First-principles data

CdWS4 (space group I41/a) by HSE06 → average volume per atom 29.4 A^3/atom
ZrNbAl$_4$ (space group P6/mmm) by PBEsol+DMFT → calculated bandgap energy 0.00 eV
Co$_3$Ge$_2$ (space group R$\bar{3}$m) by r2SCAN → min. optical phonon freq. at Γ (imag. as negative) 104.9 cm^-1
PdGaO$_2$ (space group R$\bar{3}$m) by PBEsol → near-Fermi-level density of states (DOS, window half-width ≈ 0.4 eV) 0.181 states/eV per atom